| Crystal | Space group | Theory | Result |
|---|---|---|---|
| Rh<sub>5</sub>Zn<sub>2</sub>SnB<sub>2</sub> | No. 127 | r2SCAN | ε<sub>2</sub> at 3 eV excluding the intraband (Drude) term 13; ε<sub>2</sub> at 5 eV excluding the intraband (Drude) term 8.3 |
| Y<sub>3</sub>IrAg | No. 69 | r2SCAN | ε<sub>2</sub> at 0.5 eV excluding the intraband (Drude) term 76; ε<sub>2</sub> at 0.75 eV excluding the intraband (Drude) term 41; ε<sub>2</sub> at 1 eV excluding the intraband (Drude) term 32; ε<sub>2</sub> at 1.25 eV excluding the intraband (Drude) term 29; ε<sub>2</sub> at 1.5 eV excluding the intraband (Drude) term 25; ε<sub>2</sub> at 2 eV excluding the intraband (Drude) term 15 |
| Mg<sub>5</sub>RuZn<sub>6</sub> | No. 65 | r2SCAN | ε<sub>2</sub> at 3 eV excluding the intraband (Drude) term 17; ε<sub>2</sub> at 5 eV excluding the intraband (Drude) term 4.3 |
| Ba5GaBr5 | C2/m | r2SCAN+rVV10 | ε<sub>2</sub> at 3 eV excluding the intraband (Drude) term 1.9; ε<sub>2</sub> at 5 eV excluding the intraband (Drude) term 1.8 |
| Y<sub>2</sub>ZnAl<sub>2</sub> | No. 127 | r2SCAN | ε<sub>2</sub> at 3 eV excluding the intraband (Drude) term 10; ε<sub>2</sub> at 5 eV excluding the intraband (Drude) term 8.2 |
| EuAg<sub>4</sub>Sb<sub>2</sub> | No. 166 | r2SCAN | ε<sub>2</sub> at 3 eV excluding the intraband (Drude) term 14; ε<sub>2</sub> at 5 eV excluding the intraband (Drude) term 6.6 |
| Zr<sub>2</sub>Pd<sub>3</sub> | No. 63 | r2SCAN | ε<sub>2</sub> at 3 eV excluding the intraband (Drude) term 13; ε<sub>2</sub> at 5 eV excluding the intraband (Drude) term 13 |
| Ag6Au5Sb | C2/m | r2SCAN | ε<sub>2</sub> at 3 eV excluding the intraband (Drude) term 6.9; ε<sub>2</sub> at 5 eV excluding the intraband (Drude) term 4.1 |
| Sc<sub>8</sub>As<sub>3</sub>Se<sub>4</sub>S | No. 166 | r2SCAN | ε<sub>2</sub> at 3 eV excluding the intraband (Drude) term 6.3; ε<sub>2</sub> at 5 eV excluding the intraband (Drude) term 9.2 |
| PtInGa2 | Cmcm | r2SCAN | ε<sub>2</sub> at 3 eV excluding the intraband (Drude) term 18; ε<sub>2</sub> at 5 eV excluding the intraband (Drude) term 7.2 |
| Ti<sub>2</sub>V<sub>3</sub>B<sub>6</sub> | No. 65 | r2SCAN | ε<sub>2</sub> at 0.5 eV excluding the intraband (Drude) term 63; ε<sub>2</sub> at 0.75 eV excluding the intraband (Drude) term 47; ε<sub>2</sub> at 1 eV excluding the intraband (Drude) term 41; ε<sub>2</sub> at 1.25 eV excluding the intraband (Drude) term 29; ε<sub>2</sub> at 1.5 eV excluding the intraband (Drude) term 24; ε<sub>2</sub> at 2 eV excluding the intraband (Drude) term 19 |
| CaY<sub>3</sub>Ir<sub>8</sub> | No. 160 | r2SCAN | ε<sub>2</sub> at 0.5 eV excluding the intraband (Drude) term 68; ε<sub>2</sub> at 0.75 eV excluding the intraband (Drude) term 72; ε<sub>2</sub> at 1 eV excluding the intraband (Drude) term 57; ε<sub>2</sub> at 1.25 eV excluding the intraband (Drude) term 56; ε<sub>2</sub> at 1.5 eV excluding the intraband (Drude) term 49; ε<sub>2</sub> at 2 eV excluding the intraband (Drude) term 34 |
| Tm<sub>4</sub>Rh<sub>7</sub>Ge<sub>6</sub> | No. 229 | r2SCAN | ε<sub>2</sub> at 3 eV excluding the intraband (Drude) term 16; ε<sub>2</sub> at 5 eV excluding the intraband (Drude) term 9.0 |
| Sc2IrSi2 | C2/m | r2SCAN | ε<sub>2</sub> at 0.5 eV excluding the intraband (Drude) term 41; ε<sub>2</sub> at 0.75 eV excluding the intraband (Drude) term 28; ε<sub>2</sub> at 1 eV excluding the intraband (Drude) term 23; ε<sub>2</sub> at 1.25 eV excluding the intraband (Drude) term 18; ε<sub>2</sub> at 1.5 eV excluding the intraband (Drude) term 21; ε<sub>2</sub> at 2 eV excluding the intraband (Drude) term 16 |
| Sc<sub>3</sub>Cu<sub>2</sub>Cd | No. 123 | r2SCAN | ε<sub>2</sub> at 0.5 eV excluding the intraband (Drude) term 48; ε<sub>2</sub> at 0.75 eV excluding the intraband (Drude) term 20; ε<sub>2</sub> at 1 eV excluding the intraband (Drude) term 11; ε<sub>2</sub> at 1.25 eV excluding the intraband (Drude) term 9.4; ε<sub>2</sub> at 1.5 eV excluding the intraband (Drude) term 11; ε<sub>2</sub> at 2 eV excluding the intraband (Drude) term 9.4 |
| niobium mononitride (NbN) | No. 189 | r2SCAN | ε<sub>2</sub> at 3 eV excluding the intraband (Drude) term 19; ε<sub>2</sub> at 5 eV excluding the intraband (Drude) term 9.5 |
| Hf<sub>4</sub>N<sub>3</sub>S | No. 194 | r2SCAN | ε<sub>2</sub> at 0.5 eV excluding the intraband (Drude) term 62; ε<sub>2</sub> at 0.75 eV excluding the intraband (Drude) term 38; ε<sub>2</sub> at 1 eV excluding the intraband (Drude) term 27; ε<sub>2</sub> at 1.25 eV excluding the intraband (Drude) term 43; ε<sub>2</sub> at 1.5 eV excluding the intraband (Drude) term 46; ε<sub>2</sub> at 2 eV excluding the intraband (Drude) term 25 |
| Mg<sub>2</sub>Pt<sub>5</sub>Ga | No. 55 | r2SCAN | ε<sub>2</sub> at 0.5 eV excluding the intraband (Drude) term 59; ε<sub>2</sub> at 0.75 eV excluding the intraband (Drude) term 40; ε<sub>2</sub> at 1 eV excluding the intraband (Drude) term 36; ε<sub>2</sub> at 1.25 eV excluding the intraband (Drude) term 35; ε<sub>2</sub> at 1.5 eV excluding the intraband (Drude) term 38; ε<sub>2</sub> at 2 eV excluding the intraband (Drude) term 34 |
| InSn<sub>2</sub>Bi | No. 139 | r2SCAN+rVV10 | ε<sub>2</sub> at 0.5 eV excluding the intraband (Drude) term 107; ε<sub>2</sub> at 0.75 eV excluding the intraband (Drude) term 105; ε<sub>2</sub> at 1 eV excluding the intraband (Drude) term 56; ε<sub>2</sub> at 1.25 eV excluding the intraband (Drude) term 30; ε<sub>2</sub> at 1.5 eV excluding the intraband (Drude) term 23; ε<sub>2</sub> at 2 eV excluding the intraband (Drude) term 12 |
| SrNi<sub>3</sub>Rh<sub>4</sub>O<sub>12</sub> | No. 204 | r2SCAN+U | ε<sub>2</sub> at 3 eV excluding the intraband (Drude) term 7.6; ε<sub>2</sub> at 5 eV excluding the intraband (Drude) term 5.7 |
| Hf<sub>2</sub>CuAl | No. 38 | r2SCAN | ε<sub>2</sub> at 0.5 eV excluding the intraband (Drude) term 46; ε<sub>2</sub> at 0.75 eV excluding the intraband (Drude) term 39; ε<sub>2</sub> at 1 eV excluding the intraband (Drude) term 33; ε<sub>2</sub> at 1.25 eV excluding the intraband (Drude) term 23; ε<sub>2</sub> at 1.5 eV excluding the intraband (Drude) term 18; ε<sub>2</sub> at 2 eV excluding the intraband (Drude) term 12 |
| Sc6PdAl5 | Cmmm | r2SCAN | ε<sub>2</sub> at 0.5 eV excluding the intraband (Drude) term 44; ε<sub>2</sub> at 0.75 eV excluding the intraband (Drude) term 31; ε<sub>2</sub> at 1 eV excluding the intraband (Drude) term 30; ε<sub>2</sub> at 1.25 eV excluding the intraband (Drude) term 27; ε<sub>2</sub> at 1.5 eV excluding the intraband (Drude) term 26; ε<sub>2</sub> at 2 eV excluding the intraband (Drude) term 23 |
| Hf<sub>2</sub>TiIr<sub>3</sub> | No. 71 | r2SCAN | ε<sub>2</sub> at 3 eV excluding the intraband (Drude) term 20; ε<sub>2</sub> at 5 eV excluding the intraband (Drude) term 15 |
| AuZrTe<sub>2</sub> | No. 38 | r2SCAN+rVV10 | ε<sub>2</sub> at 0.5 eV excluding the intraband (Drude) term 13; ε<sub>2</sub> at 0.75 eV excluding the intraband (Drude) term 12; ε<sub>2</sub> at 1 eV excluding the intraband (Drude) term 14; ε<sub>2</sub> at 1.25 eV excluding the intraband (Drude) term 13; ε<sub>2</sub> at 1.5 eV excluding the intraband (Drude) term 17; ε<sub>2</sub> at 2 eV excluding the intraband (Drude) term 12 |